Simulation summary

When TaVSn in No. 74 (at the lattice parameters of TaVGa) is calculated with HSE06, the density of states within about 0.2 eV of the Fermi level is 0.368 states/eV per atom.